Computed values

vdW-DF2 run on trisilylamine adsorbed on bare Rh(111), coverage 1.01 per nm², reacted: split into Si3NH3 (on Rh) and 6 × H (on Rh), 6 Si-H bonds opened finished: shortest bond from adsorbate Si to surface Rh = 2.36 Å
rev-vdW-DF2 run on SiCl2F adsorbed on Si-terminated MnP-type RhSi(011) (axes b < a < c) (remark: some starts fell apart, so it may be short-lived) finished: shortest bond from adsorbate Si to surface Rh = 2.32 Å, F-Si bond length within the adsorbate = 1.62 Å, Si-Cl bond length within the adsorbate = 2.10 Å